DFT-r2SCAN run on VSi2 (vanadium disilicide) [P6222], He diffusing interstitially, highest saddle point along the three-dimensional migration path, He adjacent to 1 V and 2 Si (remark: rough, from a coarse k-mesh) finished: relaxation volume = 9.8 Å³
DFT-HSE06 run on a Si vacancy near the interface of HfO2 on Si(001), 8.5 Å into the Si from interface 2, the lower (001) face of Si against HfO2, at a site bonded to 4 Si (remark: one site in one model; one charge is only metastable; a nearby site is lower; a lower state of another sort isn't counted; this method missed its lab check) finished: vertical CTL (+2 → +1) referenced to the Si VBM = -0.01 eV, energy gained by relaxing the defect in charge state +1 from the geometry of charge state +2 = 0.22 eV, vertical CTL (+1 → +2) referenced to the Si VBM = -0.41 eV, energy gained by relaxing the defect in charge state +2 from the geometry of charge state +1 = 0.19 eV, configuration-coordinate difference ΔQ between the +2 and +1 charge states = 4.6 amu^½ Å
r2SCAN+rVV10 run on β-Si3N4(0001) with 6.0 Cl and 6.0 NH per nm², etch step (*N)2(*NH)SiCl + HF(g) + H2O(g) → (*N)2(*NH)SiF + HCl(g) + H2O(g) (HF replacing Cl, with H2O as the proton's relay), 1.50 nm² cell (remark: this method missed its lab check on barriers) finished: ΔE‡ relative to the adsorbed reactants = 1.37 eV, TS energy relative to isolated reactants = 0.56 eV, reverse barrier height measured from the adsorbed product state = 1.90 eV, overall energy barrier (largest increase from any state to a subsequent one, including desorption) = 1.37 eV
DFT-r2SCAN run on Ga-Zn-O in the amorphous phase (Ga:Zn at. ratio 1:5), O atom (neighbours Ga at 1.95 Å (which has 3 O), Zn at 1.96 Å (4 O), Ga at 1.96 Å (5 O), Zn at 2.07 Å (4 O); 3.03 Å from the defect) at an O vacancy with one H 2.8 Å away (charge -1; as H on metal; the missing O was bonded to 1 Ga and 2 Zn; the metals nearest to the vacant site are Zn at 1.5 Å, Ga at 1.6 Å, Zn at 1.9 Å, Zn at 3.2 Å and Zn at 3.5 Å) (remark: such values missed their lab check; a learned potential made the glass; metals trap two of the electrons, and in HSE06 such forms are almost never as stable as charge +1) finished: ¹⁷O quadrupolar coupling constant C_Q = -3.44 MHz, quadrupolar asymmetry = 0.83
G0W0@ωB97X-D3(BJ)//ωB97X-D3(BJ) run on gaseous In(MeCp), name: (methylcyclopentadienyl)indium (remark: not checked against measurements) finished: E_B of occupied level 2 (numbered from the HOMO, degenerate levels grouped) = 8.4 eV, E_B of occupied level 3 (numbered from the HOMO, degenerate levels grouped) = 8.9 eV, E_B of occupied level 4 (numbered from the HOMO, degenerate levels grouped) = 12.3 eV, E_B of occupied level 5 (numbered from the HOMO, degenerate levels grouped) = 12.6 eV, E_B of occupied level 6 (numbered from the HOMO, degenerate levels grouped) = 13.2 eV, E_B of occupied level 7 (numbered from the HOMO, degenerate levels grouped) = 13.5 eV
DFT-PBEsol run on Si0.5Ge0.5(100), with OH on each dimer's Si and H on its Ge, on alternate sides of the row, band of the bend of OH bonded to Si (mixed with the Si-O stretch of OH bonded to Si; 2 modes per cell) at the reacting site after the step O-H* + HfCl4 → O-HfCl3* + HCl, cell area 1.2 nm² (remark: not checked against measurements; one random arrangement of the alloy; the product may have lower forms; rough, from few k-points) finished: absolute IR intensity A per cell (E ∥ surface, both directions summed) = 310 km/mol
BEEF-vdW on rev-vdW-DF2 geometries run on uncovered (110) surface of SnO2 with the rutile structure, ordered monolayer of the alcohol C12H26O (R-OH → RO* + H*, R = dodecyl, H* on a surface anion), 4.66 × 10¹⁴ molecules/cm², 2 per cell (remark: not checked against measurements; sensitive to the slab's thickness; protons moved, so the layer isn't quite the equation's product) finished: energy of reaction per attached molecule starting from the unfunctionalised substrate and the gas (negative if downhill) = -1.60 eV
r2SCAN+rVV10 run on amorphous SiO2 with 4.1 F per nm², etch step (*O)3SiF + HCl(g) → (*O)2SiClF + *OH (HCl breaking the Si-O back bond), at the Si that starts bonded to F at 1.56, O at 1.61, O at 1.62 and O at 1.64 Å, whose 1.64 Å bond breaks, 1.45 nm² cell (remark: one edge is a state of the slab's back; one patch of a glass that a learned potential made; one site of one small amorphous model; the surface is metastable, as it has a lower form) finished: vacuum-aligned HOMO level of the starting slab = -8.84 eV, pre-reaction lowest unoccupied energy level of the slab with respect to vacuum = -2.35 eV